amorphous SiO$_{2}$ with 4.1 OH/nm², reaction O-[C3H9Si]* + Ta(NtBu)(NMe2)3 → O-Ta(NtBu)(NMe2)2* + [C3H9Si]NMe2 (Ta(NtBu)(NMe2)3 = (tert-butylimido)tris(dimethylamido)tantalum) at a full inhibitor layer of (dimethylamino)trimethylsilane (bound by SiMe3(NMe2) + H* → SiC3H9* + C2H7N; 2.8 per nm²), A = 1.45 nm², P = 10 Pa
functional: transition-state theory on HSE06-D3(BJ)//r2SCAN+rVV10
remark: not checked against measurements; from a constrained structure, not a true saddle; one patch of a glass that a learned potential made; the slab has a lower form; with estimated vibrations
log10 of the surface reaction rate constant relative to the adsorbed state, k in s⁻¹, T = 250 °C: -15.4

amorphous HfO$_{2}$ with 6.7 OH/nm², trimethylindium adsorbed on a full inhibitor layer of aniline (bound by aniline + OH* → C6H6N* + H2O; 4.2 per nm²), 1.19 nm² supercell
functional: transition-state theory on r2SCAN+rVV10
remark: not checked against measurements; one patch of a glass that a learned potential made; with estimated vibrations
molecular desorption activation energy from the local Arrhenius slope at 250 °C: 0.55 eV
lg(A/s⁻¹) for desorption of the undissociated molecule, T = 250 °C: 16.3
log10 of the first-order rate constant for molecular desorption in s⁻¹ at 150 °C: 9.7
log10 of the first-order rate constant for molecular desorption in s⁻¹ at 250 °C: 11.0
log10 of the first-order rate constant for molecular desorption in s⁻¹ at 350 °C: 11.8

H/Si(100)-(2×1) at one H per dimer atom, reaction Si-H* + Hf(OiPr)4 → Si-OiPr* + HfH(OiPr)3 (Hf(OiPr)4 = tetraisopropoxohafnium), 2.36 nm² supercell
functional: r2SCAN+rVV10
remark: not checked against measurements
reaction energy before product desorption, relative to the separated reactants: -0.44 eV
overall reaction energy, separated reactants to separated products: 0.69 eV
byproduct desorption energy, E$_{des}$: 1.13 eV

Si$_{0.5}$Ge$_{0.5}$(100)-(2×1) slab with one H adsorbed on each atom of the surface dimers, reaction Ge-H* + MoOCl4 → Ge-Cl* + MoHOCl3, 1.22 nm² supercell
functional: rev-vdW-DF2//r2SCAN+rVV10
remark: r2SCAN+rVV10 missed its lab check on barriers; one random arrangement of the alloy
ΔE‡ relative to the separated reactants: -0.07 eV

W native oxide, modeled as a-WO$_{3}$ with 4.1 OH/nm², H2O adsorbed on a full inhibitor layer of butylphosphonic acid (bound by BuPO3H2 + OH* → PC4H10O3* + H2O; 1.4 per nm²), 1.46 nm² supercell
functional: transition-state theory on r2SCAN+rVV10
remark: this method missed its lab check on layers' densities and losses; one patch of a glass that a learned potential made
molecular desorption activation energy from the local Arrhenius slope at 250 °C: 0.56 eV
lg(A/s⁻¹) for desorption of the undissociated molecule, T = 250 °C: 16.4
log10 of the first-order rate constant for molecular desorption in s⁻¹ at 150 °C: 9.8
log10 of the first-order rate constant for molecular desorption in s⁻¹ at 250 °C: 11.0
log10 of the first-order rate constant for molecular desorption in s⁻¹ at 350 °C: 11.9
log10 of the first-order rate constant for molecular desorption in s⁻¹ at 450 °C: 12.5

bare TiN(100) slab, reaction Ru(tmm)(CO)3 → Ru(tmm)(CO)2* + CO* (Ru(tmm)(CO)3 = tricarbonyl(trimethylenemethane)ruthenium) at a full inhibitor layer of iodoethane (bound by EtI → C2H5* + I*; 1.7 per nm²), less one molecule per cell,, A = 1.78 nm², P = 10 Pa
functional: transition-state theory on r2SCAN+rVV10
remark: not checked against measurements; an unconfirmed saddle; its electronic state is in doubt; the product can fall back, so it assumes a further step that takes 1 s; with estimated vibrations
log10 of the net rate per site in s⁻¹ at 150 °C, ignoring competing reactions: 3.0
log10 of the net rate per site in s⁻¹ at 250 °C, ignoring competing reactions: 1.9
log10 of the net rate per site in s⁻¹ at 350 °C, ignoring competing reactions: -0.2

bare W(110), reaction Hf(NMe2)4 → C8H23HfN4* + H* (by C-H scission; Hf(NMe2)4 = tetrakis(dimethylamido)hafnium) at a full inhibitor layer of phenol (bound by phenol → C6H5O* + ½ H2; 2.7 per nm²), less one molecule per cell,, 1.48 nm² cell, gas at 10 Pa
functional: transition-state theory on r2SCAN+rVV10
remark: not checked against measurements; an unconfirmed saddle; assumes that the H is carried off; its electronic state is in doubt; with estimated vibrations
log10 of the net rate per site in s⁻¹ at 150 °C, ignoring competing reactions: 0.1
log10 of the net rate per site in s⁻¹ at 250 °C, ignoring competing reactions: -1.3
log10 of the net rate per site in s⁻¹ at 350 °C, ignoring competing reactions: -2.1

amorphous Al$_{2}$O$_{3}$ with 7.2 OH/nm², reaction O-H* + Ru(acac)2(CO)2 → O-Ru(acac)(CO)2* + Hacac (Ru(acac)2(CO)2 = bis(acetylacetonato)dicarbonylruthenium), A = 2.22 nm², P = 10 Pa
functional: transition-state theory on rev-vdW-DF2//r2SCAN+rVV10
remark: not checked against measurements; one patch of a glass that a learned potential made; the slab has a lower form
Arrhenius-form activation energy for release of the gaseous product from the surface at 250 °C: 1.31 eV
log10 of the desorption rate constant of the gaseous product in s⁻¹ at 250 °C: 6.3